First-principles data

- hexagonal InGaO3, neutral indium monovacancy, In-rich: r²SCAN defect formation enthalpy ΔH_f 9.7 eV
- cubic ordered Cd0.25Zn0.75Se (P-43m), neutral cadmium monovacancy, Cd-rich: r²SCAN defect formation enthalpy ΔH_f 3.6 eV
- monoclinic CaAl2O4 (P2_1/m), neutral calcium monovacancy, Ca-rich: r²SCAN defect formation enthalpy ΔH_f 9.8 eV
- B20 PtAl, neutral platinum monovacancy, Pt-rich: r²SCAN defect formation enthalpy ΔH_f 2.1 eV
- cubic Zr3Al3N (Fd-3m), neutral nitrogen monovacancy, N-rich: r²SCAN defect formation enthalpy ΔH_f 3.9 eV
- orthorhombic CsCu2Br3 (Cmcm), neutral copper monovacancy, Cu-rich: r2SCAN+rVV10 defect formation enthalpy ΔH_f -0.2 eV
- orthorhombic Sr2Pd (Pnma), neutral strontium monovacancy, site 4c at 0.02 0.25 0.17, Sr-rich: r²SCAN defect formation enthalpy ΔH_f 0.5 eV
- ScNiAl2 (Cmcm), neutral Sc vacancy, Sc-rich: r²SCAN defect formation enthalpy ΔH_f 3.5 eV
- La4Ni3O8 (I4/mmm), neutral Ni vacancy, site 4e at 0 0 0.12, Ni-rich: r2SCAN+U defect formation enthalpy ΔH_f -0.1 eV
- triclinic ordered In0.25Ga1.75O3 (P-1), neutral gallium monovacancy, site 2i at 0.42 0.41 0.79, Ga-rich: r²SCAN defect formation enthalpy ΔH_f 9.2 eV
- triclinic Na2Ba2UO2S4 (P-1), neutral sodium monovacancy, Na-rich: r²SCAN defect formation enthalpy ΔH_f 3.6 eV
- cubic Ti8ON7 (Fm-3m), neutral nitrogen monovacancy, site 24d at 0 0.25 0.25, N-rich: r²SCAN defect formation enthalpy ΔH_f 3.2 eV
- monoclinic CuPdP2O7 (C2/c), neutral phosphorus monovacancy, P-rich: r²SCAN defect formation enthalpy ΔH_f 10.9 eV
- triclinic CuB2S4O16 (P-1), neutral sulfur monovacancy, site 2i at 0.09 0.42 0.75, S-rich: r²SCAN defect formation enthalpy ΔH_f 7.3 eV
- tetragonal Na5Tb4Si4O16F (I-4), neutral sodium monovacancy, site 2a at 0 0 0, Na-rich: r²SCAN defect formation enthalpy ΔH_f 4.8 eV
- gamma-InSe (R3m), neutral selenium monovacancy, site 3a at 0 0 0.49, Se-rich: r2SCAN+rVV10 defect formation enthalpy ΔH_f 2.6 eV
- triclinic SrBi6V4O20 (P-1), neutral vanadium monovacancy, site 2i at 0.05 0.28 0.76, V-rich: r²SCAN defect formation enthalpy ΔH_f 11.6 eV
- CaCuO2 (P4/mmm), neutral Ca vacancy, Ca-rich: r²SCAN defect formation enthalpy ΔH_f 7.2 eV
- Bi3ScS6 (R-3), neutral S vacancy, site 18f at 0.03 0.19 0.88, S-rich: r2SCAN+rVV10 defect formation enthalpy ΔH_f 2.3 eV
- rhombohedral Sr6YCr(BO3)6 (R-3), neutral chromium monovacancy, Cr-rich: r2SCAN+U defect formation enthalpy ΔH_f 9.0 eV
- orthorhombic SrAlO(BO3) (Pccn), neutral oxygen monovacancy, site 8e at 0.03 0.54 0.72, O-rich: r²SCAN defect formation enthalpy ΔH_f 6.2 eV
- Zr4Al3C6 (P63/mmc), neutral Al vacancy, site 4f at 1/3 2/3 0.69, Al-rich: r²SCAN defect formation enthalpy ΔH_f 3.1 eV
- tetragonal La2Au3Ga4Sn (P-4m2), neutral gold monovacancy, site 2g at 0 0.5 0.62, Au-rich: r²SCAN (remark: ends as Ga on Au's site beside a vacancy of Ga) defect formation enthalpy ΔH_f 1.0 eV
- CdInAsS (R3m), neutral Cd vacancy, Cd-rich: r2SCAN+rVV10 defect formation enthalpy ΔH_f 2.9 eV